Computed values

Formula; Space group; Method; Remark; Result
tetragonal CaSnN₂; I-42d; PBEsol; -; mh* (harmonic average over directions) 0.679 mₑ
tetragonal Cs₃AgAuCl₂Br₃; I4mm; rMS-RPBEl; -; mh* (harmonic average over directions) 2.932 mₑ
orthorhombic CaHAs; Pnma; LDA; -; "mh* (harmonic average over directions) 0.245 mₑ; isotropic shear modulus μ (Hill approximation) 27.55 GPa; E_Hill 68.96 GPa; isotropic Poisson ratio (VRH) 0.252; polycrystalline longitudinal sound velocity 4.793 km/s"
Al3NPAs; Imm2; vdW-DF-C09; doubtful; mh* (harmonic average over directions) 0.314 mₑ
monoclinic ordered HgSe₀.₅S₀.₅; C2/m; TASK; -; mh* (harmonic average over directions) 0.458 mₑ
monoclinic InGaAs₂O₈; C2; r2SCAN; doubtful; mh* (harmonic average over directions) 3.863 mₑ
tetragonal MgCdGe₂As₄; I-4; mBJ; -; mh* (harmonic average over directions) 0.210 mₑ
cubic SrCaAlTaO₆; F-43m; LDA; doubtful; mh* (harmonic average over directions) 1.103 mₑ